Relaxed structures from a DFT study of the etch step (*Si)2(*SiH)Si(NH2) + HBr(g) → (*Si)(*SiH)SiBr(NH2) + *SiH (HBr breaking the Si-Si back bond) on Si(100)-(2×1), with one NH2 and one H on each dimer, and every NH2 on the same side of the row

They can include metastable forms, forms that only their symmetry keeps from distorting, and reference structures, such as a clean host or a free molecule. Many lattices were held, and may come from another functional. Learned potentials proposed many of the starting structures, and made any amorphous part.

A slab (1 Br, 29 H, 4 N and 56 Si atoms), relaxed in r2SCAN+rVV10 with the first 32 atoms held:
90
Lattice="10.8715 0 0 0 10.8715 0 0 0 25" pbc="T T F"
H 0.806 0.806 6.005
H 6.239 0.804 6
H 1.912 1.912 6.005
H 7.35 1.914 6
H 3.524 3.524 6.005
H 8.957 3.522 6
H 4.63 4.63 6.005
H 10.068 4.632 6
H 0.804 6.239 6
H 6.242 6.242 6.005
H 7.348 7.348 6.005
H 1.914 7.35 6
H 3.522 8.957 6
H 8.959 8.959 6.005
H 4.632 10.068 6
H 10.066 10.066 6.005
Si 0 0 6.928
Si 5.436 0 6.928
Si 2.718 2.718 6.928
Si 8.154 2.718 6.928
Si 0 5.436 6.928
Si 5.436 5.436 6.928
Si 2.718 8.154 6.928
Si 8.154 8.154 6.928
Si 4.077 1.359 8.287
Si 9.513 1.359 8.287
Si 1.359 4.077 8.287
Si 6.795 4.077 8.287
Si 4.077 6.795 8.287
Si 9.513 6.795 8.287
Si 1.359 9.513 8.287
Si 6.795 9.513 8.287
Si 8.124 0.024 9.638
Si 5.447 2.696 9.644
Si 10.853 2.743 9.643
Si 8.18 5.419 9.642
Si 2.696 5.452 9.643
Si 0.024 8.119 9.638
Si 5.414 8.18 9.643
Si 2.747 10.853 9.644
Si 1.376 1.374 10.921
Si 4.067 4.071 10.934
Si 6.799 6.8 10.916
Si 9.501 9.498 10.895
Si 6.781 1.356 11.077
Si 9.522 4.084 11.078
Si 1.358 6.782 11.08
Si 4.081 9.518 11.084
Si 5.447 5.431 12.22
Si 8.152 8.159 12.245
Si 0.016 10.842 12.176
Si 2.715 2.724 12.288
Si 8.142 2.73 12.447
Si 5.433 0.005 12.502
Si 0.011 5.424 12.503
Si 2.73 8.135 12.46
Si 9.579 1.262 13.62
Si 6.714 4.141 13.716
Si 4.173 6.719 13.699
Si 9.435 6.864 13.727
Si 1.294 9.573 13.677
Si 4.01 1.439 13.775
Si 1.46 4.038 13.81
Si 6.876 9.449 13.752
Si 0.504 2.142 14.836
Si 2.215 0.453 14.947
Si 7.634 5.939 14.929
Si 10.381 8.663 14.915
Si 8.703 10.393 14.938
Si 4.945 3.234 14.992
Si 3.286 4.99 15.037
Si 5.936 7.665 14.974
H 5.434 2.857 16.348
H 8.021 5.551 16.324
H 10.763 8.318 16.322
H 2.508 10.855 16.327
N 8.507 0.136 16.584
N 10.686 2.404 16.556
H 10.151 3.268 16.643
N 3.086 5.654 16.615
N 5.595 8.133 16.607
H 7.711 0.757 16.705
H 2.587 6.53 16.706
H 10.06 1.618 16.807
H 5.204 9.052 16.766
H 0.66 2.464 17.217
H 5.104 7.449 17.174
H 2.827 4.987 17.344
H 8.439 10.292 17.301
Br 2.622 2.604 17.83

A slab (1 Br, 29 H, 4 N and 56 Si atoms), relaxed in r2SCAN+rVV10 with the first 32 atoms held:
90
Lattice="10.8715 0 0 0 10.8715 0 0 0 25" pbc="T T F"
H 0.806 0.806 6.005
H 6.239 0.804 6
H 1.912 1.912 6.005
H 7.35 1.914 6
H 3.524 3.524 6.005
H 8.957 3.522 6
H 4.63 4.63 6.005
H 10.068 4.632 6
H 0.804 6.239 6
H 6.242 6.242 6.005
H 7.348 7.348 6.005
H 1.914 7.35 6
H 3.522 8.957 6
H 8.959 8.959 6.005
H 4.632 10.068 6
H 10.066 10.066 6.005
Si 0 0 6.928
Si 5.436 0 6.928
Si 2.718 2.718 6.928
Si 8.154 2.718 6.928
Si 0 5.436 6.928
Si 5.436 5.436 6.928
Si 2.718 8.154 6.928
Si 8.154 8.154 6.928
Si 4.077 1.359 8.287
Si 9.513 1.359 8.287
Si 1.359 4.077 8.287
Si 6.795 4.077 8.287
Si 4.077 6.795 8.287
Si 9.513 6.795 8.287
Si 1.359 9.513 8.287
Si 6.795 9.513 8.287
Si 8.132 0.019 9.638
Si 5.447 2.699 9.641
Si 10.852 2.746 9.643
Si 8.181 5.42 9.645
Si 2.689 5.457 9.644
Si 0.021 8.119 9.639
Si 5.418 8.174 9.642
Si 2.746 10.853 9.642
Si 1.376 1.377 10.916
Si 4.063 4.075 10.925
Si 6.805 6.803 10.926
Si 9.5 9.489 10.908
Si 6.794 1.364 11.063
Si 9.537 4.1 11.083
Si 1.34 6.775 11.088
Si 4.075 9.504 11.074
Si 5.441 5.431 12.215
Si 0.025 10.841 12.177
Si 2.69 2.753 12.28
Si 8.168 8.142 12.271
Si 8.158 2.742 12.435
Si 0 5.438 12.549
Si 2.718 8.122 12.457
Si 5.448 10.864 12.458
Si 9.583 1.268 13.61
Si 4.027 1.429 13.69
Si 6.748 4.168 13.7
Si 4.154 6.708 13.698
Si 1.276 9.545 13.688
Si 6.866 9.454 13.736
Si 9.428 6.861 13.81
Si 1.447 4.051 13.863
Si 0.532 2.111 14.82
Si 2.247 0.449 14.872
Si 4.986 3.198 14.898
Si 8.685 10.414 14.919
Si 3.331 4.932 15.029
Si 7.587 5.966 14.971
Si 5.898 7.683 14.951
Si 10.36 8.688 14.961
H 2.542 0.134 16.31
H 5.37 2.811 16.297
H 7.827 5.574 16.384
H 10.746 8.444 16.38
N 8.469 0.202 16.554
H 7.678 0.837 16.634
N 10.798 2.241 16.598
N 5.498 8.163 16.575
H 9.993 1.601 16.749
N 3.245 5.375 16.707
Br 10.769 5.357 16.672
H 5.089 9.083 16.685
H 10.549 3.259 16.778
H 2.319 5.676 17.015
H 4.936 7.489 17.087
H 0.653 2.002 17.271
H 8.361 10.368 17.278
H 3.589 4.676 17.355

A slab (28 H, 4 N and 56 Si atoms), relaxed in r2SCAN+rVV10 with the first 32 atoms held:
88
Lattice="10.8715 0 0 0 10.8715 0 0 0 25" pbc="T T F"
H 0.806 0.806 6.005
H 6.239 0.804 6
H 1.912 1.912 6.005
H 7.35 1.914 6
H 3.524 3.524 6.005
H 8.957 3.522 6
H 4.63 4.63 6.005
H 10.068 4.632 6
H 0.804 6.239 6
H 6.242 6.242 6.005
H 7.348 7.348 6.005
H 1.914 7.35 6
H 3.522 8.957 6
H 8.959 8.959 6.005
H 4.632 10.068 6
H 10.066 10.066 6.005
Si 0 0 6.928
Si 5.436 0 6.928
Si 2.718 2.718 6.928
Si 8.154 2.718 6.928
Si 0 5.436 6.928
Si 5.436 5.436 6.928
Si 2.718 8.154 6.928
Si 8.154 8.154 6.928
Si 4.077 1.359 8.287
Si 9.513 1.359 8.287
Si 1.359 4.077 8.287
Si 6.795 4.077 8.287
Si 4.077 6.795 8.287
Si 9.513 6.795 8.287
Si 1.359 9.513 8.287
Si 6.795 9.513 8.287
Si 8.131 0.023 9.641
Si 5.454 2.696 9.642
Si 10.849 2.741 9.643
Si 8.178 5.414 9.642
Si 2.694 5.458 9.643
Si 0.022 8.128 9.64
Si 5.413 8.177 9.642
Si 2.742 10.851 9.642
Si 1.362 1.362 10.918
Si 4.072 4.075 10.921
Si 6.796 6.795 10.916
Si 9.51 9.507 10.913
Si 6.793 1.36 11.076
Si 9.517 4.081 11.081
Si 1.356 6.793 11.08
Si 4.075 9.512 11.08
Si 2.713 2.72 12.248
Si 5.441 5.429 12.229
Si 8.155 8.151 12.237
Si 0.011 10.856 12.22
Si 8.157 2.717 12.47
Si 0.007 5.433 12.489
Si 2.721 8.144 12.475
Si 5.442 10.865 12.476
Si 9.596 1.278 13.69
Si 4.004 1.42 13.719
Si 6.733 4.15 13.72
Si 4.167 6.726 13.713
Si 9.437 6.864 13.727
Si 6.88 9.445 13.727
Si 1.292 9.578 13.719
Si 1.441 4.012 13.753
Si 2.198 0.513 14.923
Si 0.47 2.226 14.949
Si 4.939 3.214 14.921
Si 7.639 5.945 14.944
Si 10.361 8.663 14.932
Si 3.261 4.945 14.965
Si 5.946 7.669 14.963
Si 8.675 10.392 14.957
H 2.576 0.134 16.323
H 5.308 2.846 16.328
H 8.013 5.567 16.341
H 10.736 8.295 16.336
N 10.735 2.684 16.507
N 8.392 0.051 16.599
N 3.03 5.416 16.632
N 5.598 8.166 16.598
H 7.805 0.871 16.699
H 5.134 9.062 16.694
H 2.316 6.105 16.837
H 10.222 1.972 17.016
H 0.449 3.221 17.131
H 5.103 7.481 17.16
H 8.063 10.209 17.241
H 3.011 4.685 17.331
